First-principles data

SiC (P63/mmc) by GFN1-xTB (tight binding) → theoretical minimum vertical band gap 4.147 eV; vs expt.: SiC (3C, F-43m): smallest direct gap 6.0 eV (298 K)
tetragonal Pb3Ti2SnO9 (P4/mmm) by optB88-vdW → theoretical minimum vertical band gap 1.851 eV
zinc-blende GaN (F-43m) by PBE0 → theoretical minimum vertical band gap 3.332 eV; vs expt.: band gap 3.3 eV (zincblende, 0 K)
hexagonal W3MoTe8 (P-6m2), +1.2% uniaxial strain along [11-20] by HSE06@PBE → theoretical minimum vertical band gap 1.392 eV
tetragonal Pb3HfTi2O9 (P4mm) by DFT-LDA → theoretical minimum vertical band gap 1.901 eV
monoclinic Bi3V3N8 (Pm), -1.6% uniaxial strain along [100] by DFT (PBEsol) → theoretical minimum vertical band gap 0.706 eV
berthierite (FeSb2S4), at 4 GPa by HSEsol → theoretical minimum vertical band gap 1.768 eV
orthorhombic InAlPAs (Pmm2) by GW (G₀W₀@PBE) → theoretical minimum vertical band gap 1.471 eV
trigonal Cs2PtC2 (P-3m1) by GW (G₀W₀@PBEsol) → theoretical minimum vertical band gap 1.803 eV
trigonal Mg3ZnO4 (P3m1), +1.5% biaxial strain in the (11-20) plane by PBE0 → theoretical minimum vertical band gap 4.528 eV
KAu2Br3 (Cmcm) by HSE06@PBE → theoretical minimum vertical band gap 3.510 eV
rhombohedral YSc2In2N5 (R3m) by HSEsol → theoretical minimum vertical band gap 2.844 eV
P, sheet, +1.6% uniaxial strain along a shortest lattice vector, other dimensions held by PW91 → theoretical minimum vertical band gap 0.823 eV
trigonal zinc silicon nitride (P3m1), +1% biaxial strain in the (11-20) plane by DFT (PBE) → theoretical minimum vertical band gap 0.507 eV
monoclinic GaAl3As4 (Cm), +4.5% shear strain between [001] and [010] by r2SCAN meta-GGA → theoretical minimum vertical band gap 1.316 eV; vs expt.: unstrained Ga0.25Al0.75As (alloy, F-43m): smallest direct gap 2.42 eV (300 K, Schottky barrier photoresponse)
cubic SrZrO3 (Pm-3m) by HSE06 hybrid DFT → theoretical minimum vertical band gap 5.237 eV